At the r²SCAN level, MgTiTeO6 in P312, trigonal shows a ρ of 4.90 g/cc, a signed distance to the hull of all other phases (positive above) of 57 meV atom⁻¹ and an E_coh of 5.11 eV per atom.